Simulation summary

According to our DFT code (r2SCAN), cubic GaN doped with magnesium to a concentration of 10^15.8 cm⁻³ and annealed at 900 °C after growth at 900 °C, anion share 1 and a hydrogen pressure of 10^0 bar (remark: hydrogen from H2 or its compound with the anion, whichever gives it the lower chemical potential) has a Fermi energy at 300 K of 0.250 eV and an acceptor transition level relative to the VBM of 0.127 eV.

According to r2SCAN, the Re-Pd-Ag compound Re<sub>2</sub>Pd<sub>2</sub>Ag (space group P-3m1) (face: (0 0 1)) has a surface energy weighted by Wulff facet area fractions of 1.67 J/m2, a relative area of the most exposed facet family in the Wulff construction of 42 %, an ECS flatness of 1.61, an elongation of the Wulff shape of 1, an energy of formation of a 5 nm nanocrystal of 0.204 eV per atom and a relative area of the {0001} form in the equilibrium morphology of 42 %.

At the r2SCAN level, zinc rhodate spinel shows a net spin moment of 0.00 μB per atom.

At the VASP (PBE) level, a 10 µm thick 2H-BP layer with a doping concentration of 6 × 10¹⁵ cm⁻³ (remark: an upper limit) shows a log10 of the tunneling current at the breakdown voltage of -20 A/cm².

At the VASP (PBEsol with hybrid band edges) level, CdTe (As doping 10^17.5/cm³, Cl doping 10^17/cm³, growth temp. 850°C, anion share 0.3) shows a log10 of the free hole concentration p in cm⁻³ of 17.08, an acceptor transition level relative to the VBM of 0.0729 eV, a log₁₀ of the concentration of compensating charges in cm⁻³ of 17.13 and a dopant supersaturation of -0.487 eV.

At the PBE level, the (010) surface of CsRhPbSn3 (space group Fmm2) (another cut) shows a γ<sub>surf</sub> of 0.29 J/m2.

According to PBE, the (110) surface plane of Pt-Be compound Pt<sub>2</sub>Be (space group Fm-3m) has a γ<sub>surf</sub> of 1.80 J/m2.

According to VASP (PBE-D3), cancrinite-type AlPO<sub>4</sub> at 3.4 bar and 293 K (feed: 10% CF<sub>4</sub> in N<sub>2</sub>, blowdown to 0.02 bar) has a cyclic working capacity of 0.246 mmol/g.

At the r2SCAN+rVV10 level, the (001) surface plane of calcium nickel nitride (CaNiN) (space group P4<sub>2</sub>/mmc) (non-spin-polarized) shows a γ<sub>surf</sub> of 1.62 J/m2.

At the r2SCAN level, the (11-20) surface plane of actinium indium silicide (AcInSi) (space group P-6m2) shows a γ<sub>surf</sub> of 0.66 J/m2.

According to r2SCAN, potassium lead lanthanum fluoride (KPb<sub>4</sub>LaF<sub>12</sub>) (space group Cmmm) has a net spin moment of 0.00 μB per atom.

At the PBE level, the Ba-Lu-In compound BaLu<sub>4</sub>In<sub>5</sub> (space group P4/mmm) shows a net spin moment of 0.00 μB per atom.

According to r2SCAN, LiSr2IO6 (space group C2/m) has a hydrogenic donor ionization energy E<sub>D</sub> of 80.62 meV, an orbit radius of a donor electron in the hydrogenic model of 6.3 Å and a static dielectric constant for point-charge screening of 14.9.

According to r2SCAN, radium thorium nitride (RaThN<sub>2</sub>) (space group R-3m) has a net spin moment of 0.00 μB per atom.

According to r2SCAN+rVV10, the (0001) surface of Cd2Br3 (space group P-3m1) has a γ<sub>surf</sub> of 0.10 J/m2.

At the DFT code (r2SCAN) level, GaSb with 10^19.55 beryllium dopant atoms per cubic centimetre, synthesized at 700 °C with the anion share set to 1 shows a log10 of the free hole concentration p in cm⁻³ of 19.55, a log₁₀ of the solute saturation concentration in cm⁻³ of 20.65 and a dopant supersaturation of -0.623 eV.

At the r2SCAN level, NpPd2As2 (space group I4/mmm) shows a net spin moment of 0.00 μB per atom.

According to our DFT code (PBEsol), Si: the Si(001) surface with 1 Cl, 1 F and 2 H added, structure 73244b has a total energy change from the initial state of -2.57 eV.

According to r2SCAN, BaPoO<sub>3</sub> (space group P2<sub>1</sub>/m) has a D<sub>calc</sub> of 6.80 g/cm3, a decomposition energy (negative if stable) of 24 meV per atom and a cohesive energy (E<sub>coh</sub>) of 4.47 eV per atom.

At the Quantum ESPRESSO (PBE, charged gate) level, H|Ge2|F at −1.5% strain with 19×10¹² electrons per cm² shows an electric-field-induced change in E<sub>g</sub> of -50 meV and a capacitance equivalent thickness of 1.69 nm.

According to a learned potential, on slabs that it relaxed and DFT didn't, palladium(IV) fluoride (PdF<sub>4</sub>) (space group I4<sub>1</sub>md) has an area-weighted surface energy of the Wulff shape (MLIP-relaxed slabs, no DFT relaxation) of 0.67 J/m2, an area fraction of the dominant facet family in the Wulff shape (MLIP-relaxed slabs, no DFT relaxation) of 48 %, a Wulff shape flatness (MLIP-relaxed slabs, no DFT relaxation) of 1.04, an elongation of the equilibrium crystal shape from slabs relaxed with a machine-learned potential rather than DFT of 1 and a Wulff shape sphericity (MLIP-relaxed slabs, no DFT relaxation) of 0.93.

According to r2SCAN, CaBe2Ge2-type YIr<sub>2</sub>Si<sub>2</sub> has a heat of formation of -1.15 eV per atom.

At the VASP (PBE) level, MOS stack (gate TaC, dielectric 2.75 nm HfO<sub>2</sub>, IL 0.5 nm SiO<sub>2</sub>) with 1 Mo and 3 Ru at the contact plane and 3 N at the O plane shows a V<sub>T</sub> of 0.536 V, a log10 of the gate leakage current density of -8.52 A/cm², a channel sheet carrier density of 2.27 10¹²/cm² and an effective workfunction of 4.74 eV.

At the r2SCAN level, Rb<sub>2</sub>Li<sub>2</sub>SiO<sub>4</sub> (space group P-1) shows a heat of formation of -2.35 eV per atom.